Compound & Case & Method & Remark & Result \\
\hline
vacancy-compensated Sc-doped Pca2₁ ZrO$_{2}$, Sc on 6.25% of cation sites and vacancies on 1.56% of O sites & epitaxially strained to the (111) plane of the polar phase at +3% biaxial strain, in its own lowest-energy orientation, single Zr$_{30}$Sc$_{2}$O$_{63}$ SQS & HSE06 on r²SCAN+rVV10 geometries & not checked against measurements; the best-oriented polar phase is strongly distorted & calculated bandgap (counting any defect levels) 5.1 eV \\
periodic stack of TiO$_{2}$ and GeO$_{2}$ (001) layers sharing one rutile lattice & 1 and 1 cation planes in turn, stress-free, space group Cmmm & r²SCAN+rVV10 & not checked against measurements & calculated bandgap 1.7 eV \\
wz-Al$_{0.67}$Sc$_{0.33}$N with a cation-site B concentration of 16.7% & (0001) epitaxial film, -1% biaxial strain, alloy modeled by one Al$_{24}$Sc$_{16}$B$_{8}$N$_{48}$ SQS, polarization reversal of 48 formula units along the lowest path found without constraints & HSE06 on r²SCAN+rVV10 geometries & - & calculated bandgap (at the transition state) 3.4 eV \\
h-BN-like AlN with 8.33% Dy substitution on the cation sublattice, layers constrained to be planar & fully relaxed, single Al$_{44}$Dy$_{4}$N$_{48}$ SQS & HSE06 on r²SCAN+rVV10 geometries & this method missed its lab check; 4f levels left out & calculated bandgap (counting any defect levels) 4.0 eV \\
vacancy-compensated Y-doped Pca2₁ HfO$_{2}$, Y on 6.25% of cation sites and vacancies on 1.56% of O sites & (001) film, biaxial strain ε = 0%, one quasi-random cation arrangement in a Hf$_{30}$Y$_{2}$O$_{63}$ cell & HSE06 on r²SCAN+rVV10 geometries & not checked against measurements & calculated bandgap (counting any defect levels) 4.9 eV \\
P21/c monoclinic phase of ZrO$_{2}$ with Ca dopants at 6.25% of cation sites and charge-neutralizing O vacancies at 3.12% of sites & fully relaxed, single Zr$_{30}$Ca$_{2}$O$_{62}$ SQS & HSE06 & not checked against measurements & calculated bandgap (counting any defect levels) 5.0 eV \\
antipolar orthorhombic (Pbca) Hf0.5Zr0.5O2 with Y on 6.25% of the cation sites and compensating vacancies on 1.56% of the O sites & clamped to the polar phase's (001) plane at -3% biaxial strain, in its own lowest orientation, one quasi-random Hf15Zr15Y2O63 cell & r2SCAN & not checked against measurements & calculated bandgap (counting any defect levels) 4.0 eV \\
Y-doped, O-deficient Pca2_1 Hf$_{0.5}$Zr$_{0.5}$O$_{2}$ with Y on 6.25% of cation sites and O vacancies on 1.56% (charge-compensating) plus 1.56% (uncompensated) of the O sites & 0 GPa, one Hf$_{15}$Zr$_{15}$Y$_{2}$O$_{62}$ quasirandom supercell, lowest of the unconstrained ferroelectric switching paths found, 32 formula units & HSE06 on r²SCAN+rVV10 geometries & - & calculated bandgap (at the transition state) 2.2 eV \\
perovskite KNbO3 & (001) film at +1% biaxial strain, space group Amm2 & r²SCAN+rVV10 & not checked against measurements & calculated bandgap 2.5 eV \\
orthorhombic Pca2_1 ZrO$_{2}$ with Y and Ga on 3.12% and 3.12% of the cation sites and compensating V_O on 1.56% of the O sites & zero external stress, one special quasi-random Zr$_{30}$YGaO$_{63}$ cell, domain-wall-free switching with interchange of the spacer and polar layers & HSE06 on r²SCAN+rVV10 geometries & - & calculated bandgap (at the transition state) 5.2 eV \\
HfO$_{2}$ (Pca2₁) doped with Sn at 18.8% of the cation sublattice & fully relaxed, single Hf$_{26}$Sn$_{6}$O$_{64}$ SQS & r²SCAN+rVV10 & not checked against measurements & calculated bandgap (counting any defect levels) 4.1 eV \\
a bilayer of α-In2Se3 (fourfold side up) on α-In2Se3 (fourfold side down) in AbBcA BaCcB stacking & at -1% biaxial strain, sites lettered from the bottom, anions in capitals & HSE06 on r²SCAN+rVV10 geometries & not checked against measurements; a layer's own planes slip at some shifts, so it may keep its form only by symmetry & calculated bandgap 1.4 eV \\
P21/c monoclinic phase of Hf$_{0.5}$Zr$_{0.5}$O$_{2}$ with Ga dopants at 12.5% of cation sites and charge-neutralizing O vacancies at 3.12% of sites & fully relaxed, single Hf$_{14}$Zr$_{14}$Ga$_{4}$O$_{62}$ SQS & HSE06 & not checked against measurements & calculated bandgap (counting any defect levels) 5.4 eV \\
aluminum and cerium co-doped monoclinic ZrO$_{2}$ (P21/c) on 6.25% and 3.12% of cation sites respectively, with 1.56% of O sites vacant for charge compensation & fully relaxed, single Zr$_{29}$Al$_{2}$CeO$_{63}$ SQS & PBEsol & not checked against measurements & calculated bandgap (counting any defect levels) 2.1 eV \\
calcium and hafnium co-doped AlN, rocksalt phase, at 16.7% and 16.7% of the cation sites, respectively & fully relaxed, single Al$_{32}$Ca$_{8}$Hf$_{8}$N$_{48}$ SQS & PBEsol & the same calculation in HSE06 missed its lab check & calculated bandgap (counting any defect levels) 1.4 eV \\
RP Sr$_{5}$Ti$_{4}$O$_{13}$ & (001) film at 0% biaxial strain, space group Ccce & HSE06 on r²SCAN+rVV10 geometries & not checked against measurements & calculated bandgap 3.4 eV \\